{"compound": "monoclinic NdSBr", "space_group": "P2_1/c", "system": "(010)-oriented surface, 10.5 Å film", "method": "PBEsol", "ionization energy [eV]": 3.6}
{"compound": "trigonal SrFeO6I", "space_group": "P312", "system": "(11-20)-oriented surface, 10.4 Å film", "method": "HISS", "remark": "not the ground state", "ionization energy [eV]": 7.8}
{"compound": "orthorhombic Cd2ZnSe3", "space_group": "Imm2", "system": "(010)-oriented surface, 18.9 Å film", "method": "HSE06", "ionization energy [eV]": 6.2}
{"compound": "orthorhombic AgHS", "space_group": "Ama2", "system": "(110)-oriented surface, 8.6 Å film", "method": "r2SCAN", "ionization energy [eV]": 5.6}
{"compound": "monoclinic K2SnBr4", "space_group": "C2/m", "system": "(110)-oriented surface, 8.1 Å film", "method": "mBEEF", "ionization energy [eV]": 6.3}
{"compound": "rhombohedral Mg2Zn3STe4", "space_group": "R3m", "system": "(11-20)-oriented surface, 8.6 Å film", "method": "HSEsol", "ionization energy [eV]": 5.9}
{"compound": "Ca2SF2", "system": "slab cut parallel to the (11-20) plane, about 10 Å thick (on the ordered crystal's own axes)", "method": "WC", "ionization energy [eV]": 4.6}
{"compound": "cubic SrCaSi", "space_group": "F-43m", "system": "(110)-oriented surface, 7.8 Å film", "method": "HSE06", "ionization energy [eV]": 3.4}